With DFT-PBE, we obtain for ZnCdTe2 [P-4m2, #115] a ΔH_mix relative to ZnTe (F-43m) and CdTe (F-43m) of 11.10 meV atom⁻¹.

Calculations on Zn3CdTe4 [P-43m, #215] with PBEsol+D3(BJ) yield a ΔH_mix relative to ZnTe (F-43m) and CdTe (F-43m) of 6.092 meV atom⁻¹.